Computed values

r²SCAN predicts that Ag2RhF6 [P21/c] has an enthalpy of formation of -1.53 eV per atom.

r2SCAN+rVV10 gives Ga₂SSeTe [Cc] an energy separation ΔE to the next valence band of 0.93 eV.